## GaAl3P3As (space group P3m1), (11-20)-oriented surface, 5.8 Å film
TM results
electron affinity χ: 4.49 eV

## MgCd4Se2Te3 (space group R3m), (11-20)-oriented surface, 4.5 Å film
r²SCAN results
electron affinity χ: 3.40 eV

## K4BeP2 (space group R-3m), (11-20)-oriented surface, 5.5 Å film
PBEsol results
electron affinity χ: 1.29 eV

## cubic Cs2NaAlF6, (110)-oriented surface, 12.1 Å film
HSE06 results
electron affinity χ: 1.36 eV

## Ba2MgF6 (space group I4/mmm), (100)-oriented surface, 6.0 Å film
PBEsol results
electron affinity χ: 1.61 eV

## WMoS3Se (space group Cm), sheet, 2 layers
r²SCAN+D3(BJ) results
remark: doubtful
electron affinity χ: 4.77 eV

## GaAl4As4Sb (space group I-4m2), (100)-oriented surface, 8.2 Å film
SCAN+rVV10 results
electron affinity χ: 4.17 eV

## In2SnSe (space group I-42d), (110)-oriented surface, 9.0 Å film
WC results
electron affinity χ: 3.80 eV

## Pb4SnSe5 (space group C2/m), (100)-oriented surface, 6.2 Å film
r²SCAN results
electron affinity χ: 3.90 eV

## CaZrP2, (11-20) thin film, about 9 Å thick (on the ordered crystal's own axes)
BEEF-vdW results
electron affinity χ: 4.16 eV

## Rb2TiBr4I2 (space group C2/m), (010) surface, 15.0 Å film
MS0 results
electron affinity χ: 4.52 eV

## CsIF6 (space group R-3), (11-20) surface, 16.2 Å film
HISS results
electron affinity χ: 2.75 eV

## AuAlS2 (space group P42/m), (101)-oriented surface, 16.7 Å film
PBEsol results
electron affinity χ: 3.89 eV

## LaSe2 (space group Immm), (100)-oriented surface, 8.6 Å film
SCAN results
electron affinity χ: 3.95 eV

## Ca3SnSe4, (110) film, about 12 Å thick ({100} on the underlying cubic axes), with Zn for the outermost Ca
r²SCAN results
electron affinity χ: 5.11 eV

## SrTeF6 (space group C2/m), (010) surface, 9.5 Å film
r²SCAN results
electron affinity χ: 2.82 eV

## In2ZrI6 (space group R-3), free-standing 2D crystal, 2 layers
HISS results
electron affinity χ: 3.93 eV

## SnSeTe (space group Pnma), (010)-oriented surface, 6.0 Å film
PBEsol results
electron affinity χ: 4.61 eV

## Ga3NPSb (space group Cm), (010) surface, 3.7 Å film
r²SCAN results
electron affinity χ: 3.57 eV

## EuZnSbF, (100) thin film, about 8 Å thick, with As for the outermost Sb
r²SCAN results
electron affinity χ: 2.20 eV

## chalcopyrite BeGeAs2, (110)-oriented surface, 11.4 Å film
PBEsol results
electron affinity χ: 4.75 eV

## LiTlSe2 (space group I-42d), (110)-oriented surface, 6.3 Å film
sX-LDA results
electron affinity χ: 4.52 eV

## BaCu2Se2 (space group P-3m1), (11-20)-oriented surface, 6.3 Å film
PBEsol results
electron affinity χ: 2.31 eV

## TlCdCrCl6 (space group P312), (11-20)-oriented surface, 6.5 Å film
optB88-vdW results
electron affinity χ: 5.67 eV

## YSiTe3 (space group P-31m), free-standing 2D crystal, 2 layers
HISS results
electron affinity χ: 4.59 eV

## K2PbSnAs2 (space group P3m1), (11-20)-oriented surface, 10.5 Å film
PBEsol results
electron affinity χ: 3.06 eV

## Zn2SnO4 (space group Cmmm), (110)-oriented surface, 14.4 Å film
LDA results
electron affinity χ: 5.72 eV
measured: Zn2SnO4 (Fd-3m): electron affinity 4.33 eV

## ordered SrS0.8Se0.2 (space group C2/m), (100)-oriented surface, 12.3 Å film
HSEsol results
electron affinity χ: 2.34 eV

## SnHgS2 (space group P-3m1), (11-20) surface, 5.4 Å film
TM results
electron affinity χ: 4.39 eV

## Sn3Ge4 (space group C2/m), (001)-oriented surface, 12.8 Å film, hydrogen-capped
LDA results
electron affinity χ: 3.90 eV

## SrCaSn (space group F-43m), (110)-oriented surface, 8.2 Å film
PBEsol results
electron affinity χ: 3.23 eV

## Sr2ZnPAs (space group P21/m), (100) surface, 14.1 Å film
HISS results
electron affinity χ: 2.20 eV